Mn2PtNi5 (space group Pmmm), +2% uniaxial strain along [100], other dimensions held by DFT (PBE) -> magnetic moment per atom 1.18 Bohr magnetons per atom
orthorhombic PtTaSi2 (space group Pmn2_1) by DFT (PBEsol) -> average volume per atom 15.6 A^3/atom
ScCl (space group R-3m) by vdW-DF-C09 -> calculated VBM–CBM gap 0.00 eV
monoclinic ordered Ge0.25Si0.75O2 (space group C2), +2% biaxial strain in (001), no Poisson relaxation by rev-vdW-DF2 -> directional harmonic mean hole mass ⟨1/mh*⟩⁻¹ 2.187 m0
rhombohedral ordered In0.5Ga0.5P0.25As0.75 (space group R3m) by PET-OMat-S (machine-learned potential) -> average volume per atom 25.9 A^3/atom
rhombohedral ordered Ge0.5Sn0.5C (space group R3m) by DFT-LDA -> mean density of states in a window of roughly ±0.2 eV centred on EF 0.172 states/eV per atom, ⟨vF⟩ 4.666 10⁵ m/s
CrSi (space group F-43m) by AM05 -> magnetic moment per atom 1.01 Bohr magnetons per atom
trigonal RuWN2 (space group P3m1) by SCAN -> calculated VBM–CBM gap 0.00 eV